We ran r2SCAN on interstitial Cu in Mg3In36CrN40 [Pm] and found that its relaxation volume of one Cu interstitial is 8.8 Å³ and its Cu-induced change in net cell magnetic moment (one atom added) is 0.87 μB. We ran r²SCAN+rVV10 on copper at an interstitial site (Cu<sub>i</sub>) in Zr<sub>2</sub>Sc<sub>10</sub>Mg<sub>5</sub>Te<sub>21</sub>Se<sub>3</sub> [No. 156] (remark: in a cell of 41 atoms) and found that its relaxation volume of one Cu interstitial is -2.5 Å³. When copper at an interstitial site (Cu<sub>i</sub>) in Mo<sub>3</sub>WV<sub>4</sub>O<sub>22</sub> [No. 9] is calculated with r2SCAN, the relaxation volume of one Cu interstitial is 18.8 Å³ and the Cu-induced change in net cell magnetic moment (one atom added) is 1.1 μB. We ran r2SCAN on copper at an interstitial site (Cu<sub>i</sub>) in Cr<sub>4</sub>Gd<sub>4</sub>SiO<sub>20</sub> [No. 12] and found that its relaxation volume of one Cu interstitial is -1.1 Å³ and its Cu-induced change in net cell magnetic moment (one atom added) is 1 μB. We ran r²SCAN+rVV10 on copper at an interstitial site (Cu<sub>i</sub>) in Hg<sub>10</sub>PbGe<sub>4</sub>Te<sub>20</sub> [No. 82] and found that its relaxation volume of one Cu interstitial is 23.6 Å³ and its Cu-induced change in net cell magnetic moment (one atom added) is 0.00 μB. When copper at an interstitial site (Cu<sub>i</sub>) in In<sub>4</sub>Se<sub>5</sub>S [No. 74] is calculated with r²SCAN+rVV10, the relaxation volume of one Cu interstitial is -5.9 Å³ and the Cu-induced change in net cell magnetic moment (one atom added) is 0.00 μB. We ran r2SCAN on copper at an interstitial site (Cu<sub>i</sub>) in CaTe<sub>2</sub>O<sub>7</sub> [No. 152] and found that its relaxation volume of one Cu interstitial is 14.6 Å³ and its Cu-induced change in net cell magnetic moment (one atom added) is 0.51 μB. We ran r2SCAN on copper at an interstitial site (Cu<sub>i</sub>) in MoTeO<sub>6</sub> [No. 148] and found that its relaxation volume of one Cu interstitial is 7.3 Å³ and its Cu-induced change in net cell magnetic moment (one atom added) is 0.00 μB. We ran r2SCAN on copper at an interstitial site (Cu<sub>i</sub>) in In<sub>17</sub>Li<sub>3</sub>N<sub>18</sub> [No. 6] and found that its relaxation volume of one Cu interstitial is 11.3 Å³ and its Cu-induced change in net cell magnetic moment (one atom added) is 0.00 μB.